First-principles data

Y3BO6 (Cmc21); r²SCAN; electron density of states mass 7.6 m_e; effective density of conduction states at 300 K 5.3e+20 per cm³; distance to the next conduction band 0.00 eV; hole mass 1.7 m_e; hole density of states mass 2.9 m_e; effective density of valence states at 300 K 1.3e+20 per cm³
LaPd2Sn (P63/mmc); r²SCAN; width of hyperbolic range 0.00 eV; mean interband ε2 from 800 to 2500 nm 16
orthorhombic YAuGeTe3 (Cmcm, orthorhombic); r2SCAN+rVV10; reflectance (450 nm) 49 %; reflectance (550 nm) 46 %; reflectance (633 nm) 47 %; reflectance (650 nm) 47 %
hexagonal ZrPt3 (P63/mmc, hexagonal); r²SCAN; mean interband ε2 from 800 to 2500 nm 26